bilayer of α-In2Se3 (fourfold side up) on α-In2Se3 (fourfold side down) midway between AbBcA BaCcB and AbBcA CbAaC stacking, biaxial strain ε = -2%, site order: bottom to top, uppercase = anion; HSE06-D3(BJ) on r²SCAN+rVV10 geometries (remark: not checked against measurements; a layer's own planes slip at some shifts, so it may keep its form only by symmetry; sensitive to the layer spacing, which this method didn't relax); energy referenced to the AbBcA BaCcB stacking order: 30.88 meV per unit cell